Simulation summary

amorphous SiO₂ with 4.1 OH/nm², reaction Si(OH)(OtBu)3 → C12H27O4Si* + H* (by O-H scission, and then H2O leaves to the gas; Si(OH)(OtBu)3 = tris(tert-butoxy)(hydroxy)silane) at a full inhibitor layer of (dimethylamino)trimethylsilane (bound by SiMe3(NMe2) + H* → SiC3H9* + C2H7N; 2.8 per nm²), simulation cell cross-section 1.45 nm² by HSE06-D3(BJ)//r2SCAN+rVV10 (remark: not checked against measurements; one patch of a glass that a learned potential made; the slab has a lower form) -> reaction energy to the adsorbed products, relative to the separated reactants 2.11 eV, ΔEr for non-interacting reactants going to non-interacting products 2.16 eV
amorphous HfO₂ with 6.7 OH/nm², reaction [C6H6N]* + Hf(OiPr)4 → OiPr* + [C6H6N]Hf(OiPr)3 (Hf(OiPr)4 = tetraisopropoxohafnium) at a full inhibitor layer of aniline (bound by aniline + OH* → C6H6N* + H2O; 4.2 per nm²), simulation cell cross-section 1.19 nm² by rev-vdW-DF2//r2SCAN+rVV10 (remark: not checked against measurements; one patch of a glass that a learned potential made; the separated products may be too high) -> ΔEr for non-interacting reactants going to non-interacting products 0.67 eV
clean TiN(100) surface, reaction MoO2Cl2 → MoO2Cl2* (between the inhibitors) at a full inhibitor layer of butylsilane (bound by SiH3(nBu) → SiC4H11* + ½ H2; 5.6 per nm²), simulation cell cross-section 1.78 nm² by optB88-vdW//r2SCAN+rVV10 (remark: not checked against measurements; the reference layer relaxed to a lower form) -> reaction energy to the adsorbed products, relative to the separated reactants -3.43 eV
bare Ru(0001) surface, reaction C4H11O3Si* + H2O → Si(nBu)(OH)3 + OH* at a full inhibitor layer of butyltrihydroxysilane (bound by Si(nBu)(OH)3 → SiC4H11O3* + ½ H2; 5.1 per nm²), simulation cell cross-section 1.57 nm² by optB88-vdW//r2SCAN+rVV10 (remark: r2SCAN+rVV10 missed its lab check on layers' densities and losses) -> ΔEr for non-interacting reactants going to non-interacting products 1.16 eV
bare Cu(111) surface, reaction [C2H3O2]* + Hf(OiPr)4 → OiPr* + [C2H3O2]Hf(OiPr)3* (Hf(OiPr)4 = tetraisopropoxohafnium) at a full inhibitor layer of acetic acid (bound by AcOH → C2H3O2* + ½ H2; 6.7 per nm²), less one molecule per cell,, simulation cell cross-section 1.48 nm² by rev-vdW-DF2//r2SCAN+rVV10 (remark: not checked against measurements) -> reaction energy to the adsorbed products, relative to the separated reactants -0.52 eV
bare Mo(110) surface, reaction Mo(CO)6 → Mo(CO)5* + CO* at a full inhibitor layer of acetic acid (bound by AcOH → C2H3O* + O* + ½ H2; 3.9 per nm²), less one molecule per cell,, simulation cell cross-section 1.54 nm² by r2SCAN+rVV10 (remark: not checked against measurements) -> reaction energy to the adsorbed products, relative to the separated reactants -1.88 eV
bare W(110) surface, reaction Hf(NMe2)4 → Hf(NMe2)3* + NMe2* (Hf(NMe2)4 = tetrakis(dimethylamido)hafnium) at a full inhibitor layer of phenylphosphonic acid (bound by PhPO3H2 → PC6H6O3* + ½ H2; 2.0 per nm²), simulation cell cross-section 1.48 nm² by optB88-vdW//r2SCAN+rVV10 (remark: not checked against measurements; other bonds change too) -> reaction energy to the adsorbed products, relative to the separated reactants -0.55 eV
amorphous Al₂O₃ with 7.2 OH/nm², reaction O-H* + InMe3 → O-InMe2* + CH4 (InMe3 = trimethylindium) at a full inhibitor layer of (dimethylamino)trimethylsilane (bound by SiMe3(NMe2) + H* → SiC3H9* + C2H7N; 2.7 per nm²), simulation cell cross-section 1.11 nm² by optB88-vdW//r2SCAN+rVV10 (remark: not checked against measurements; one patch of a glass that a learned potential made; the slab has a lower form) -> reaction energy to the adsorbed products, relative to the separated reactants -2.10 eV
La₂O₃(0001) (hexagonal, hydroxylated, 10.0 OH/nm²), reaction HfCl4 → HfCl3* + Cl* at a full inhibitor layer of butanethiol (bound by BuSH + OH* → C4H9S* + H2O; 5.8 per nm²), simulation cell cross-section 1.20 nm² by ωB97M-V//r2SCAN+rVV10 (remark: not checked against measurements; includes a rearrangement of the surface; other bonds change too; the inhibitors move aside, over an unknown barrier; the slab has a lower form; the surface has many forms, and lower ones may exist) -> reaction energy to the adsorbed products, relative to the separated reactants 0.88 eV
H-terminated Si(110) (one H per top-layer Si atom), reaction Si3H8 → SiH2(SiH3)* + SiH3* (opening one of the surface's Si-Si bonds), simulation cell cross-section 1.25 nm² by r2SCAN+rVV10 (remark: not checked against measurements) -> E(adsorbed products) − E(separated reactants), with the surface annealed 0.75 eV
wurtzite CoO(0001) with 5.7 bridging OH per nm² (a model of cobalt's native oxide), carrying the product of O-H* + RuCpEt(CO)2 → O-RuEt(CO)2* + CpH, reaction RuEt(CO)2* + H2 → RuH(CO)2* + C2H6, simulation cell cross-section 1.40 nm² by optB88-vdW//r2SCAN+rVV10 (remark: not checked against measurements; this method nearly closes the oxide's gap) -> reaction energy to the adsorbed products, relative to the separated reactants -0.79 eV, ΔEr for non-interacting reactants going to non-interacting products -0.46 eV, desorption energy of the gaseous by-product 0.33 eV
non-crystalline Si₃N₄ with 4.3 surface NH₂ and 4.3 surface NH per square nanometer, reaction C4H7O2* + H2O → nPrCOOH + OH* at a full inhibitor layer of butanoic acid (bound by nPrCOOH + NH2* → C4H7O2* + NH3; 4.3 per nm²), simulation cell cross-section 1.16 nm² by HSE06-D3(BJ)//r2SCAN+rVV10 (remark: r2SCAN+rVV10 missed its lab check on layers' densities and losses; its edge-sharing tetrahedra may be unusually reactive; one patch of a glass that a learned potential made; the slab has a lower form) -> reaction energy to the adsorbed products, relative to the separated reactants -0.47 eV, ΔEr for non-interacting reactants going to non-interacting products 0.10 eV, desorption energy of the gaseous by-product 0.58 eV
amorphous MoO₃ with 4.1 OH/nm² (model of the native oxide on Mo), reaction [C5H4N]H* + Ru(EtCp)2 → [C5H4N]Ru(EtCp)* + EtCpH (Ru(EtCp)2 = bis(ethylcyclopentadienyl)ruthenium) at a full inhibitor layer of pyridine (bound by pyridine → C5H4N* + H*; 2.0 per nm²), simulation cell cross-section 1.46 nm² by HSE06-D3(BJ)//r2SCAN+rVV10 (remark: not checked against measurements; a structure isn't fully relaxed; one patch of a glass that a learned potential made) -> reaction energy to the adsorbed products, relative to the separated reactants 0.92 eV
Si₀.₅Ge₀.₅(100)-(2×1) slab with one H adsorbed on each atom of the surface dimers, reaction Ge-H* + MoO2Cl2 → Ge-(MoO2Cl2·H)*, simulation cell cross-section 1.22 nm² by optB88-vdW//r2SCAN+rVV10 (remark: not checked against measurements; one random arrangement of the alloy) -> reaction energy to the adsorbed products, relative to the separated reactants -0.25 eV